Computed values

4H-silicon carbide, Mg_Si center, 4H polytype, quasi-cubic (k) Si site, charge -2, no free-carrier scattering, 1e20 defects/cm³ by PBEsol (partly with r²SCAN force constants) + T-matrix and Boltzmann transport (remark: the same calculation in r2SCAN missed its lab check on dopants that give free carriers; the defect's scattering is probably a little low) => in-plane (⊥ c) lattice thermal conductivity at 300 K 304 W/m-K, lattice thermal conductivity along the c axis at 300 K 263 W/m-K
aluminum nitride, O_N center, charge -1, O relaxed off the site, no free-carrier scattering, 1e20 defects/cm³, averaged over directions by HSE06 (partly with r²SCAN force constants) + T-matrix and Boltzmann transport (remark: the same calculation in r2SCAN missed its lab check on dopants that give free carriers; the defect's scattering is probably a little low) => κ_L (300 K, boundary MFP 20 nm) 28.1 W/m-K, κ_L (300 K, boundary MFP 100 nm) 57.2 W/m-K, κ_L (300 K, boundary MFP 1000 nm) 86.1 W/m-K
zinc-blende ZnSe in F-43m, B on Zn's site, charge +1, no free-carrier scattering, 1e20 defects/cm³ by PBEsol (partly with r²SCAN force constants) + T-matrix and Boltzmann transport (remark: the same calculation in r2SCAN missed its lab check on dopants that give free carriers) => phonon thermal conductivity at 300 K with the defect's mass mismatch but unchanged force constants 16.6 W/m-K
C in Fd-3m, interstitial Na, charge +1, no free-carrier scattering, 1e20 defects/cm³ by PBEsol (partly with r²SCAN force constants) + T-matrix and Boltzmann transport (remark: the same calculation in r2SCAN missed its lab check on dopants that give free carriers; from a small supercell, whose images affect the defect strongly) => κ_L (300 K, boundary MFP 20 nm) 55.7 W/m-K, κ_L (300 K, boundary MFP 100 nm) 127 W/m-K, κ_L (300 K, boundary MFP 1000 nm) 241 W/m-K
sapphire (aluminum oxide), Zn_Al center, charge -1, no free-carrier scattering, averaged over directions by HSE06 (partly with r²SCAN force constants) + T-matrix and Boltzmann transport (remark: the same calculation in r2SCAN missed its lab check on dopants that give free carriers; the defect's scattering is probably a little low) => lattice heat conductivity for 1 × 10¹⁷ defects per cubic centimetre at 300 K 37.3 W/m-K, lattice component of the thermal conductivity at 300 K with 1 × 10¹⁸ defects per cm³ 37.2 W/m-K, phononic thermal conductivity at 300 K with 1 × 10¹⁹ defects per cubic centimetre 36.2 W/m-K, κ_latt(300 K) at a defect concentration of 1×10²⁰ cm⁻³ 30.2 W/m-K, lattice thermal conductivity at 300 K for a defect concentration of 1 × 10²¹ cm⁻³ 17.6 W/m-K
zinc(II) oxide, Mo_Zn center, charge +4, no free-carrier scattering, 1e20 defects/cm³, averaged over directions by PBEsol (partly with r²SCAN force constants) + T-matrix and Boltzmann transport (remark: the same calculation in r2SCAN missed its lab check on dopants that give free carriers; the change in the bonds probably reaches beyond the atoms calculated; rough, as a distortion around the defect is nearly unstable) => phonon thermal conductivity at 300 K with the defect's mass mismatch but unchanged force constants 43.3 W/m-K
β-silicon nitride, As_Si center, charge +1, no free-carrier scattering, averaged over directions by PBEsol (partly with r²SCAN force constants) + T-matrix and Boltzmann transport (remark: the same calculation in r2SCAN missed its lab check on dopants that give free carriers; the defect's scattering is probably a little low; this method makes the pure crystal's conductivity far too high) => lattice heat conductivity for 1 × 10¹⁷ defects per cubic centimetre at 300 K 163 W/m-K, lattice component of the thermal conductivity at 300 K with 1 × 10¹⁸ defects per cm³ 161 W/m-K, phononic thermal conductivity at 300 K with 1 × 10¹⁹ defects per cubic centimetre 147 W/m-K, κ_latt(300 K) at a defect concentration of 1×10²⁰ cm⁻³ 94.7 W/m-K, lattice thermal conductivity at 300 K for a defect concentration of 1 × 10²¹ cm⁻³ 38.7 W/m-K
indium gallium zinc oxide in R3m, Er_Zn center, ordered model, charge +1, no free-carrier scattering, 1e20 defects/cm³, averaged over directions by r²SCAN + T-matrix and Boltzmann transport (remark: this method missed its lab check on dopants that give free carriers; the defect's scattering is probably a little low; the real, disordered material conducts heat much less well) => κ_L (300 K, boundary MFP 20 nm) 4.96 W/m-K, κ_L (300 K, boundary MFP 100 nm) 7.89 W/m-K, κ_L (300 K, boundary MFP 1000 nm) 12.4 W/m-K
α-Ga2O3 in R-3c, Ge on Ga's site, charge +1, no free-carrier scattering, 1e20 defects/cm³, averaged over directions by HSE06 (partly with r²SCAN force constants) + T-matrix and Boltzmann transport (remark: the same calculation in r2SCAN missed its lab check on dopants that give free carriers) => phonon thermal conductivity at 300 K with the defect's mass mismatch but unchanged force constants 14.7 W/m-K
c-boron nitride, Fe_B center, neutral, 5 unpaired electrons, 1e20 defects/cm³ by r²SCAN + T-matrix and Boltzmann transport (remark: this method missed its lab check; leaves out scattering by the defect's spin or reorientation) => κ_L (300 K, boundary MFP 20 nm) 55.7 W/m-K, κ_L (300 K, boundary MFP 100 nm) 132 W/m-K, κ_L (300 K, boundary MFP 1000 nm) 223 W/m-K
MgO in Fm-3m, Ge on Mg's site, neutral, 1e20 defects/cm³ by r²SCAN + T-matrix and Boltzmann transport (remark: this method missed its lab check) => κ_L (300 K, boundary MFP 20 nm) 16.5 W/m-K, κ_L (300 K, boundary MFP 100 nm) 25.1 W/m-K, κ_L (300 K, boundary MFP 1000 nm) 33.1 W/m-K
gallium(III) arsenide, P_Ga center, charge +2, no free-carrier scattering, 1e20 defects/cm³ by HSE06 (partly with r²SCAN force constants) + T-matrix and Boltzmann transport (remark: the same calculation in r2SCAN missed its lab check on dopants that give free carriers) => phonon thermal conductivity at 300 K with the defect's mass mismatch but unchanged force constants 41.1 W/m-K
zinc-blende boron arsenide, Ge_B center, charge +1, no free-carrier scattering by PBEsol (partly with r²SCAN force constants) + T-matrix and Boltzmann transport (remark: the same calculation in r2SCAN missed its lab check on dopants that give free carriers; from a small supercell, whose images affect the defect strongly) => lattice heat conductivity for 1 × 10¹⁷ defects per cubic centimetre at 300 K 1240 W/m-K, lattice component of the thermal conductivity at 300 K with 1 × 10¹⁸ defects per cm³ 1100 W/m-K, phononic thermal conductivity at 300 K with 1 × 10¹⁹ defects per cubic centimetre 604 W/m-K, κ_latt(300 K) at a defect concentration of 1×10²⁰ cm⁻³ 193 W/m-K, lattice thermal conductivity at 300 K for a defect concentration of 1 × 10²¹ cm⁻³ 65.7 W/m-K
bixbyite indium(III) oxide in Ia-3, W_In center, C2-symmetric In site, charge +3, no free-carrier scattering, 1e20 defects/cm³ by PBEsol (partly with r²SCAN force constants) + T-matrix and Boltzmann transport (remark: the same calculation in r2SCAN missed its lab check on dopants that give free carriers; the defect's scattering is probably a little low) => κ_L (300 K, defect IFC perturbation only) 10.5 W/m-K
diamond cubic Si in Fd-3m, Cr on Si's site, neutral, 2 unpaired electrons, 1e20 defects/cm³ by r²SCAN + T-matrix and Boltzmann transport (remark: this method missed its lab check; leaves out scattering by the defect's spin or reorientation) => phonon thermal conductivity at 300 K with the defect's mass mismatch but unchanged force constants 131 W/m-K, κ_L (300 K, defect IFC perturbation only) 94.1 W/m-K
rutile stannic oxide in P4_2/mnm, Y_Sn center, charge -1, no free-carrier scattering, 1e20 defects/cm³, averaged over directions by r²SCAN + T-matrix and Boltzmann transport (remark: this method missed its lab check on dopants that give free carriers; the defect's scattering is probably a little low) => κ_L (300 K, boundary MFP 20 nm) 10.9 W/m-K, κ_L (300 K, boundary MFP 100 nm) 20.2 W/m-K, κ_L (300 K, boundary MFP 1000 nm) 31.7 W/m-K